DFT results

compound & space group & case & functional & remark & total magnetic moment per atom [μB per atom] \\
\hline
IrMnTaTi & F-43m & - & PBEsol & - & 0.04 \\
CrAu2Pd & P4/mmm & - & r2SCAN & - & 1.06 \\
NiCoSe2 & R-3m & - & AM05 & - & 0.12 \\
MoFe2Ni & P4/mmm & at 2.5 GPa & PBEsol+SOC & doubtful & 0.45 \\